{"compound": "am-SiO2 with a surface OH concentration of 4.1 per nm²", "system": "C atom (in a molecule with no bond to the surface; bonded to O and Co; one of 6 alike) of intact adsorbed dicobalt hexacarbonyl tert-butylacetylene, coverage 0.69 per nm²", "method": "r2SCAN ΔSCF on r2SCAN+rVV10 geometries", "remark": "its lab check passed, but had no case like this; one small patch, and a learned potential made the glass; the surface is metastable, as it has a lower form; less sure, as electrons probably drifted into a level that the hole pulls down", "carbon 1s ionisation energy referred to the adsorbate-free surface's vacuum level after calibration against a single measured line [eV]": 292.68}